Computed values

r2SCAN molecular dynamics predicts that the recoil ejection of SiCl3 from the surface of Si(111), with one H on each top Si atom, then modified (added HCl: 2.6 per nm²) (kick along the outward normal to the group SiCl3 as a whole, which has 1 Si-Si bond to the surface and whose Si lies 0.82 Å below the highest atom, 1.15 nm² cell at 0 K, one trajectory after a recoil of 4.052 eV) has a kinetic energy of the SiCl3 along the normal (at 22.79 fs) of 3.36 eV, a kinetic energy of the SiCl3 along the normal (at 46.99 fs) of 2.37 eV, a kinetic energy of the SiCl3 along the normal (at 77.79 fs) of 1.33 eV and a kinetic energy of the SiCl3 along the normal (at 123.99 fs) of 0.44 eV.